First-principles data

| Compound | Symmetry | Case | Method | Remark | Surface energy γ [J/m²] | experimental value |
|---|---|---|---|---|---|---|
| monteponite (CdO) | - | (110) face, t_film = 6.7 Å | PBE+D3 | - | 1.4 | CdO (Fm-3m): mean surface energy 0.5 J/m² (rough surface enthalpy from heat of dissolution of powder, heat of solution calorimetry) |
| In₂GaPAs₂ | P3m1 | (112̄0) face, t_film = 4.2 Å | PBEsol | - | 0.5 | - |
| ordered AlAs₀.₅P₀.₅ | P3m1 | (112̄0) face, t_film = 7.8 Å | PBE | doubtful: it includes the strain energy of another functional's geometry | 0.7 | - |
| Pd₂Si | P6̄2m | (101̄0) face, t_film = 22.4 Å | PBEsol | - | 1.7 | - |